DFT results

We ran TM on Zr substituting for Sn in rock-salt SnTe (space group Fm-3m) (1 in 16) (remark: doubtful: the moment doesn't fit the electron count, so bands are partly filled on this k-mesh) and found that its net magnetic moment of the simulation cell (spin only) is 0.942 Bohr magnetons and its largest on-site spin moment is 0.466 Bohr magnetons.
When Sn$_2$Ag$_3$AuIn$_2$Bi$_2$ (space group P3m1) is calculated with r2SCAN+D3(BJ)-ATM, the atomic volume is 28.2 Å^3/atom.
When SrIrZnO$_5$ (space group C2/c) is calculated with r2SCAN+D3(BJ), the mean density of states in a window of roughly ±0.4 eV centred on E$_F$ is 0.223 states/eV per atom, the spin polarisation in the vicinity of the Fermi level is 31.06 % and the largest on-site spin moment is 1.267 Bohr magnetons.
We ran r2SCAN+rVV10 on a (10$\bar{1}$0)-oriented surface of Rb$_2$LiCrBr$_6$ (space group P$\bar{3}$m1) (18.9 Å film) and found that its surface energy is 0.19 J/m^2.
We ran DFT (r2SCAN) on AgInTeSe (space group Pc) and found that its electron band mass is 0.07 m₀.
We ran DFT (r2SCAN) on Y$_2$Sc$_2$CSb$_2$ (space group I4/mmm) and found that its lattice parameter a is 4.491 Å, its lattice constant c is 15.69 Å, its crystal density is 5.494 g/cm3, its nearest-neighbor distance averaged over all atoms is 2.573 Å and its shortest nearest-neighbor distance is 2.245 Å.
When Mg2Cd3S5 (space group Imm2) is calculated with hybrid DFT (HSE06), the calculated largest E$_g$ near the Fermi energy is 2.745 eV and the calculated ε(lowest unoccupied) − ε(highest occupied) is 2.745 eV.
We ran r2SCAN+rVV10 on a two-dimensional (2D) nanosheet of NiNb$_2$S$_6$ (space group C2/m) (1 layer) and found that its nearest-neighbor distance averaged over all atoms is 2.318 Å, its vertical distance between the top and bottom atoms is 3.536 Å, its lattice parameter a is 3.278 Å and its b-axis length is 17.62 Å.
We ran DFT (PBEsol) on a (100)-oriented surface of Fe$_2$ZrSi$_2$ (space group I4/mmm) (5.7 Å film) and found that its magnetic moment per atom is 0.28 μB per atom.
We ran SevenNet-0 (machine-learned potential) on Pd3NiSb8 (space group R-3) and found that its atomic volume is 23.0 Å^3/atom.
We ran BEEF-vdW on Al$_\text{Nb}$ (q = 0) (next to 1 Al, 3 Nb and 12 V) in Nb$_3$V$_8$Al (space group P3m1) (36-atom cell, from the pure elements) (remark: doubtful: it includes the strain energy of another functional's geometry) and found that its ΔE$_f$ is 0.35 eV.
When AuCuSn$_2$ (space group R$\bar{3}$) is calculated with DFT (PBEsol), the atomic volume is 20.4 Å^3/atom.
We ran TASK on Ta$_2$VO$_6$ (space group P$\bar{3}$1m) (remark: doubtful) and found that its hole eff. mass (directional harmonic avg.) is 3.714 m₀.
We ran hybrid DFT (HSE06) on a neutral Sb vacancy (site 1 of 2) in Ga4AsSb3 (space group P-4m2) (32-atom cell) and found that its calculated largest E$_g$ near the Fermi energy is 0.268 eV and its calculated ε(lowest unoccupied) − ε(highest occupied) is 0.000 eV. In experiments on undoped GaAs0.25Sb0.75 (alloy, F-43m), the band gap is 0.68 eV (polycrystal, 300 K, optical).
When Lu substituting for Ti (site 2 of 2) in D024 TiPt3 (space group P63/mmc) (1 in 8) is calculated with r2SCAN+SOC (remark: doubtful: it includes the strain energy of another functional's geometry), the substitution energy is -0.79 eV.
We ran PET-OMAD-S (machine-learned potential) on Nb$_2$Mo$_3$ (space group P4/mmm) and found that its formation energy is -0.09 eV per atom.
When a film with its surfaces parallel to the (001) planes of Ni$_2$PtF$_8$ (about 8 Å thick (on the ordered crystal's own axes)) is calculated with DFT (r2SCAN) (remark: not the ground state), the largest on-site spin moment is 1.727 Bohr magnetons.
When CaNi$_2$O$_5$ (space group Pmmn) is calculated with PET-OMat-S (machine-learned potential), the bulk modulus B$_0$ is 68 GPa.
When the (100) surface of In2Ga2BAs5 (space group I-4m2) (4.0 Å film) is calculated with DFT (r2SCAN), the nearest-neighbor distance averaged over all atoms is 2.331 Å, the slab thickness d between the centres of the outermost atoms is 4.866 Å and the shortest nearest-neighbor distance is 1.995 Å.
We ran DFT (PBEsol) on V$_\text{La}$ (q = 0) (8-fold site) in La$_3$Ir$_3$Ga$_2$ (space group P2$_1$/m) (32-atom cell, from the pure elements) and found that its ΔE$_f$ is 3.45 eV.
When a (100)-oriented surface of AuCu$_3$ (space group I4/mmm) (5.6 Å film) is calculated with PET-MAD-S 1.6 (machine-learned potential), the surface energy is 1.54 J/m^2.
We ran hybrid DFT (HSE06) on the (11-20) surface of CaHgI2 (space group R-3m) (6.6 Å film) and found that its calculated smallest direct gap is 4.075 eV.
When Mo$_2$HfTaC$_2$N$_2$ (space group C2/m) is calculated with PET-MAD-S 1.6 (machine-learned potential), the bulk modulus B$_0$ is 274 GPa.
When V$_\text{P}$ (q = 0) (site 2 of 5) in ordered In$_{0.875}$Ga$_{0.125}$P$_{0.625}$As$_{0.375}$ (space group P3m1) (48-atom cell) is calculated with M05, the largest on-site spin moment is 0.080 Bohr magnetons.